Computed values

formula & symmetry & system & method & remark & result \\
\hline
CaGa$_2$O$_4$ & Pna2$_1$, No. 33 & p-type carriers & r2SCAN + SOC & The holes are so heavy that they may hop rather than move in bands, which the calculation assumes & S (900 K, doping 1e+18 cm⁻³) 856 μV K⁻¹; S (900 K, doping 1e+19 cm⁻³) 658 μV K⁻¹; S (900 K, doping 1e+20 cm⁻³) 459 μV K⁻¹; S (900 K, doping 1e+21 cm⁻³) 261 μV K⁻¹ \\
α-WO$_3$ & P4/nmm, No. 129 & p-type carriers & HSE06 + SOC & - & S (900 K, doping 1e+18 cm⁻³) 755 μV K⁻¹; S (900 K, doping 1e+19 cm⁻³) 557 μV K⁻¹; S (900 K, doping 1e+20 cm⁻³) 358 μV K⁻¹; S (900 K, doping 1e+21 cm⁻³) 164 μV K⁻¹ \\
Ti$_2$O(PO$_4$)$_2$ & P$\bar{1}$, No. 2 & p-type carriers & r2SCAN + SOC & The holes are so heavy that they may hop rather than move in bands, which the calculation assumes & S (900 K, doping 1e+18 cm⁻³) 808 μV K⁻¹; S (900 K, doping 1e+19 cm⁻³) 609 μV K⁻¹; S (900 K, doping 1e+20 cm⁻³) 411 μV K⁻¹; S (900 K, doping 1e+21 cm⁻³) 218 μV K⁻¹ \\
Mg$_2$Si$_5$N$_8$ & Cc, No. 9 & n-type conduction & HSE06 + SOC & - & S (900 K, doping 1e+18 cm⁻³) -531 μV K⁻¹; S (900 K, doping 1e+19 cm⁻³) -334 μV K⁻¹; S (900 K, doping 1e+20 cm⁻³) -154 μV K⁻¹ \\
Y2MgTe4 & C2/m & holes & HSE06 + SOC & - & S (900 K, doping 1e+18 cm⁻³) 610 μV K⁻¹; S (900 K, doping 1e+19 cm⁻³) 416 μV K⁻¹; S (900 K, doping 1e+20 cm⁻³) 231 μV K⁻¹; S (900 K, doping 1e+21 cm⁻³) 81 μV K⁻¹ \\
matlockite-type SrClF & - & n-type conduction & HSE06 + SOC & - & S (900 K, doping 1e+18 cm⁻³) -569 μV K⁻¹; S (900 K, doping 1e+19 cm⁻³) -372 μV K⁻¹; S (900 K, doping 1e+20 cm⁻³) -189 μV K⁻¹ \\
wolframite-type InVO4 & P2/c & holes & HSE06 + SOC & - & S (900 K, doping 1e+18 cm⁻³) 784 μV K⁻¹; S (900 K, doping 1e+19 cm⁻³) 586 μV K⁻¹; S (900 K, doping 1e+20 cm⁻³) 388 μV K⁻¹; S (900 K, doping 1e+21 cm⁻³) 198 μV K⁻¹ \\
Mg$_4$Te$_3$S & Pmm2, No. 25 & p-type carriers & HSE06 + SOC & - & S (900 K, doping 1e+18 cm⁻³) 646 μV K⁻¹; S (900 K, doping 1e+19 cm⁻³) 448 μV K⁻¹; S (900 K, doping 1e+20 cm⁻³) 252 μV K⁻¹; S (900 K, doping 1e+21 cm⁻³) 93 μV K⁻¹ \\
MgZn$_2$O$_3$ & Immm, No. 71 & n-type conduction & r2SCAN + SOC & - & S (900 K, doping 1e+18 cm⁻³) -468 μV K⁻¹; S (900 K, doping 1e+19 cm⁻³) -273 μV K⁻¹; S (900 K, doping 1e+20 cm⁻³) -108 μV K⁻¹ \\
MgGaAlTeSe$_3$ & P1, No. 1 & n-type conduction & r2SCAN + SOC & - & S (900 K, doping 1e+18 cm⁻³) -612 μV K⁻¹; S (900 K, doping 1e+19 cm⁻³) -416 μV K⁻¹; S (900 K, doping 1e+20 cm⁻³) -232 μV K⁻¹; S (900 K, doping 1e+21 cm⁻³) -97 μV K⁻¹ \\
Ag$_2$SiTe$_3$ & Cmc2$_1$, No. 36 & n-type conduction & HSE06 + SOC & - & S (900 K, doping 1e+18 cm⁻³) -657 μV K⁻¹; S (900 K, doping 1e+19 cm⁻³) -475 μV K⁻¹; S (900 K, doping 1e+20 cm⁻³) -284 μV K⁻¹; S (900 K, doping 1e+21 cm⁻³) -115 μV K⁻¹ \\
MgIn$_2$Te$_2$Se$_2$ & C2, No. 5 & n-type conduction & HSE06 + SOC & - & S (900 K, doping 1e+18 cm⁻³) -442 μV K⁻¹; S (900 K, doping 1e+19 cm⁻³) -254 μV K⁻¹; S (900 K, doping 1e+20 cm⁻³) -127 μV K⁻¹ \\